Simulation summary

| Compound | Space group | Method | Mean Bader basin volume (Tl) [Å³] | Mean Bader basin volume (Ag) [Å³] | Mean Bader basin volume (Hf) [Å³] | Mean Bader basin volume (S) [Å³] |
|---|---|---|---|---|---|---|
| monoclinic TlAgHfS3 | P21/m | r²SCAN | 29.8 | 17.8 | 12.4 | 26.6 |